* BaSnF4 in P4/nmm, No. 129, 2D slab, 1-layer: PBE0@PBE EA 0.88 eV
* Sn2SiGe3 in P3m1, No. 156, (11-20) surface plane, slab thickness 8.5 Å, H-passivated: WC EA 3.64 eV
* GaAlN2 in R3m, No. 160, (11-20) surface plane, film 9.5 angstroms in thickness: rSCAN EA 3.65 eV
* HgZnF4 in Cmmm, No. 65, (100) surface plane, film 7.0 angstroms in thickness: DFT (LDA) EA 6.93 eV
* AlBr3 in C2/m, No. 12, 2D slab, 2L: PBE+D4 EA 3.14 eV
* Sb2Se2Te in R3m, No. 160, 2D slab, 1-layer: vdW-DF-cx (remark: doubtful) EA 4.85 eV
* LiGaTe2 in R3m, (11-20) surface, 8.7 Å film: RPBE EA 3.87 eV
* ilmenite-type KSbO3, (10-11) surface plane, film 4.5 angstroms in thickness: DFT-PBEsol EA 3.16 eV
* Si7C, 2D slab: DFT-PBEsol EA 4.72 eV
* InGaSTe, sheet: DFT-PBE (remark: doubtful) EA 4.46 eV
* YSc2In2N5 in Immm, No. 71, (010) surface plane, film 4.7 angstroms in thickness: DFT-PBEsol EA 2.38 eV
* In3As2Sb in P3m1, (11-20) surface, 4.4 Å film: PBE+D3 EA 3.50 eV